formula; space group; system; theory; remark; surface energy per unit area [J m⁻²]; experiment
HfZrNbN3; P3m1, #156; (11-20) face, 4.8 Å film; r²SCAN; -; 2.71; -
B3 zinc oxide; -; (1 1 0) face, 8.2 Å film; MACE-MPA-0+D3(BJ) (machine-learned potential); -; 1.26; -
TaNbC2; R-3m; (11-20) surface, 6.3 Å film; PET-OMat-S (machine-learned potential); -; 2.85; -
Sr-122 (SrFe2As2); I4/mmm, #139; (1 0 1) face, 11.3 Å film; DFT-LDA; doubtful: it includes the strain energy of another functional's geometry; 1.59; -
lautite (CuAsS); -; (0 1 0) face, 7.7 Å film; r²SCAN; doubtful: it includes the strain energy of another functional's geometry; 0.49; -
PdPb2; I4/mcm, #140; (1 0 1) face, 6.7 Å film; r²SCAN; doubtful: it includes the strain energy of another functional's geometry; 0.57; -
hcp copper; P6_3/mmc, #194; (10-11) face, 9.8 Å film; PET-OMat-S (machine-learned potential); -; 1.52; Cu (phase not stated): mean surface energy = 1.72 J/m² (at the melting point)
CuPt-ordered InGaSb2; -; (11-20) face, 6.7 Å film; GGA-PBEsol; -; 0.50; -
ceria (CeO2); I4_1/amd, #141; (1 0 0) face, 4.2 Å film; MACE-MPA-0 (machine-learned potential); -; 0.56; CeO2 (Fm-3m): mean surface energy = 0.86 J/m² (surface enthalpy, hydrated surface, averaged over facets, calorimetry on nanoparticles)
Pb2SSe; R-3m, #166; (11-20) face, 8.6 Å film; GGA-PBEsol; doubtful: it includes the strain energy of another functional's geometry; 0.45; -
AgBiS; Pnma, #62; (0 1 0) face, 8.8 Å film; GGA-PBEsol; doubtful: it includes the strain energy of another functional's geometry; 0.36; -
MgHg2; I4/mmm, #139; (1 1 0) face, 13.8 Å film; GGA-PBEsol; doubtful: it includes the strain energy of another functional's geometry; 0.46; -
L10 MnGa; P4/mmm, #123; (1 0 1) face, 13.1 Å film; GGA-PBEsol; doubtful: it includes the strain energy of another functional's geometry; 1.67; -
Zr3Si; P4_2/n, #86; (1 1 0) face, 7.7 Å film; r²SCAN+D3(BJ); -; 2.13; -
α-MoB2; P6/mmm; (10-11) surface, 8.2 Å film; GGA-PBEsol; -; 1.37; -
BaSrO2; P4/mmm; (110) surface, 5.4 Å film; SevenNet-l3i5 (machine-learned potential); -; 0.29; -